Calculated properties

crystal  symmetry  case  method  remark  net spin on the atom (in its Voronoi cell) [electrons]
diamond cubic silicon  Fd-3m, No. 227  Hf_i, charge 0, spin 1, about C3v symmetry, nucleus: Si with 4 Si at 2.33 to 2.48 Å and 1 Hf at 2.82 Å, 2.82 Å from the atom with the most spin, mean of 3 alike  PBEsol on HSE06 geometries  the ground state is unsure; sensitive to the k-mesh  0.060